Task: estimate the DFT (r2SCAN) result for monoclinic Cs₂RbKV₂O₇ (space group #12).
Answer: m_e* (DOS) 4.1 m0, effective conduction band density of states (300 K) 2.1e+20 cm^-3, energy distance from the lowest conduction band to the next 0.05 eV, effective mass (holes) 14 m0, effective hole mass for density of states calculations 17 m0 and 300 K effective density of valence-band states N_V 1.7e+21 cm^-3